DFT results

With RPBE, we obtain for CH3/NH-terminated TiN(111), NH filling the next N layer (undissociated, 1.08 molecules/nm²) (remark: an idealized termination; at best metastable, as a reacted form is lower in r2SCAN+rVV10; a bond of the surface opens) a closest bonding distance of adsorbate C to surface N of 1.45 Å.